trigonal RbIrAsO$_{6}$ (P312, No. 149) | MACE-MPA-0 (machine-learned potential) | bulk modulus K 44 GPa
Nb6NiAu (Pm-3) | DFT-PBEsol | bulk modulus K 199 GPa
orthorhombic MoNbS$_{4}$ (Pmmn, No. 59), using the MoReS$_{4}$ cell parameters | rVV10 | bulk modulus K 64 GPa
trigonal Ta$_{2}$MoAl$_{8}$Ni (P3m1, No. 156) | PET-OMat-S (machine-learned potential) | bulk modulus K 134 GPa
tetragonal LaAgIn$_{5}$ (P4/mmm, No. 123) | PET-MAD-S 1.6 (machine-learned potential) | bulk modulus K 50 GPa
hexagonal Ti$_{2}$S (P6$_{3}$/mmc, No. 194), using the Ti$_{2}$Se cell parameters | PET-MAD-S 1.6 (machine-learned potential) | bulk modulus K 103 GPa
1T-Lu2CCl2 (P-3m1) | r²SCAN+D3(BJ) | bulk modulus K 46 GPa
Ga7NP3As3 (R3m) | MACE-MPA-0 (machine-learned potential) | bulk modulus K 75 GPa
cubic Ti$_{5}$Rh$_{3}$ (Im$\bar{3}$m, No. 229) | PET-OMat-S (machine-learned potential) | bulk modulus K 161 GPa
TaW4Mo4 (I4/mmm) | EAM (force field) | bulk modulus K 273 GPa
orthorhombic Pt$_{10}$SnPb (Pmmm, No. 47) | PET-MAD-S 1.6 (machine-learned potential) | bulk modulus K 189 GPa
MoFeGaC (P-3m1) | PET-OMat-S (machine-learned potential) | bulk modulus K 167 GPa
In3GaP3Sb (Cm) | DFT-PBEsol | bulk modulus K 61 GPa
cubic Ba$_{2}$CdSeO$_{6}$ (Fm$\bar{3}$m, No. 225) | DFT-PBEsol | bulk modulus K 128 GPa
Fe4CoGe2 (R-3m) | MACE-MPA-0 (machine-learned potential) | bulk modulus K 147 GPa
trigonal Sr$_{2}$SnTe$_{3}$ (P$\bar{3}$m1, No. 164) | DFT (r2SCAN) | bulk modulus K 37 GPa
hexagonal MgHf$_{4}$InC$_{2}$ (P$\bar{6}$m2, No. 187) | PET-OMat-S (machine-learned potential) | bulk modulus K 110 GPa
tetragonal HfZrTaO$_{6}$ (I4mm, No. 107) | MACE-MPA-0 (machine-learned potential) | bulk modulus K 265 GPa
tetragonal V$_{4}$CrFe$_{3}$ (P4/mmm, No. 123) | PET-OMat-S (machine-learned potential) | bulk modulus K 203 GPa
hexagonal LaF$_{3}$ (P6$_{3}$/m, No. 176) | DFT (r2SCAN) | bulk modulus K 54 GPa; vs expt.: LaF3 (tysonite, P-3c1): bulk modulus = 104.9 GPa
trigonal RaAs$_{2}$O$_{6}$ (P$\bar{3}$1m, No. 162) | PET-MAD-S 1.6 (machine-learned potential) | bulk modulus K 107 GPa
orthorhombic V$_{11}$Cu (Immm, No. 71) | DFT-PBEsol | bulk modulus K 193 GPa
TiSiSe (P4/nmm) | DFT-PBEsol | bulk modulus K 122 GPa
orthorhombic Co$_{6}$PtNi (Pmm2, No. 25) | MACE-MPA-0 (machine-learned potential) | bulk modulus K 208 GPa